DFT results

Formula; Space group; Case; Functional; Remark; Result
BSH; P21/m; -; HSE06+D3; -; mean atomic volume 13.8 Å^3/atom
MgV2Br6; C2/m; -; DFT (r2SCAN); not the ground state; highest spin magnetic moment among all atomic sites 2.707 μ_B
AuAg4; Immm; -; DFT (PBEsol); -; calculated E_gap 0.00 eV
Zr3STe3Se2; P1; -; HSE06+D3(BJ); -; calculated E_gap 0.00 eV
Ga8As5Sb3; R3m; -; hybrid DFT (HSE06); -; calculated minimum direct band gap 0.180 eV
Pt3TeS2Se3; Cm; -; rVV10; -; bulk modulus K 50 GPa
Mg3ZnO4; Pmmm; -2.4% biaxial strain parallel to (001); PET-OMAD-S (machine-learned potential); -; "lattice thermal conductivity (κxx + κyy + κzz)/3 at 300 K 20.93 W/(m K); directionally averaged lattice thermal conductivity at 300 K without isotope scattering 21.86 W/(m K)"
SrPdZnGa; R3m; -; DFT (PBEsol); -; bulk modulus K 59 GPa
MgBe2As2; P-3m1; -; DFT (PBEsol); -; mean atomic volume 15.7 Å^3/atom
L10 NiPd; -; -; DFT (PBEsol); doubtful; "DOS near EF (about ±0.4 eV) 1.592 states/eV per atom; spin polarization ratio near the Fermi energy -48.10 %; largest normal-mode wavenumber at the simulation cell's Brillouin-zone center 229.8 cm⁻¹; highest spin magnetic moment among all atomic sites 0.782 μ_B"
MgSnZn2Te4; I-4; -; r2SCAN+rVV10+SOC; -; formation enthalpy -0.44 eV atom⁻¹
PbHgSe2; R3m; -; rVV10; -; mean atomic volume 33.8 Å^3/atom